Simulation summary

With LDA, we obtain for Ag2MgS4Si in Fmm2 a CBM effective mass of 0.21 mₑ.

With HSE, we obtain for Al2CuNi2 (11-20) in R3m (8.0 Å film) a calculated energy band gap of 0.00 eV.

Calculations on a neutral O vacancy defect (Vac(O)) (4-fold site) in BiFeO4 in Cmmm (24-atom cell, from the pure elements) with r²SCAN (remark: doubtful: a label or description may not fit the structure that was computed) yield a defect formation energy of 1.11 eV.

With GGA-PBEsol, we obtain for a neutral Ni-on-B antisite (Ni(B)) (3-fold site) in B4CeNi in I4/mmm (24-atom cell) an average DOS within approximately ±0.4 eV of the Fermi level of 0.891 states/eV per atom.

Calculations on AlP3 (10-11) in R-3m (10.2 Å film) with rev-vdW-DF2 yield an ionisation energy of 4.85 eV.

With r²SCAN, we obtain for a neutral Y vacancy (14-fold site) in Y5Ru4Ga in P4/mmm (40-atom cell) (remark: doubtful: a label or description may not fit the structure that was computed) an average DOS within approximately ±0.4 eV of the Fermi level of 0.666 states/eV per atom.

With HSE, we obtain for Te-site I (I(Te)) in Pb2SeTe in Pmmn (1 in 8) (remark: doubtful: it includes the strain energy of another functional's geometry) a substitution energy E_sub of 0.23 eV.

Calculations on Ga3In5S3Se5 in P3m1 with HSE06+D3(BJ) yield a calculated max. energy gap near E_F of 1.365 eV and a calculated energy gap between occupied and unoccupied states of 1.365 eV.

With r2SCAN+D3(BJ), we obtain for ClHgI2 in P1 a cell length a of 6.744 angstrom, a b-axis lattice constant of 7.147 angstrom and a c-axis lattice parameter of 7.341 angstrom.

With r²SCAN, we obtain for a neutral Pt vacancy defect (Vac(Pt)) in Cu6Pt in R-3m (28-atom cell) an average DOS within approximately ±0.4 eV of the Fermi level of 0.300 states/eV per atom.

With GGA-PBEsol, we obtain for Al5Co6Nb (010) in Cmmm (18.3 Å film) a magnetic moment of 0.00 Bohr magnetons per atom.

Calculations on a neutral O vacancy defect (Vac(O)) (next to 1 Al and 2 Ga) in AlGaIn2O6 in P1 (30-atom cell) with HSE06@PBE yield a calculated max. energy gap near E_F of 2.900 eV and a calculated energy gap between occupied and unoccupied states of 2.900 eV.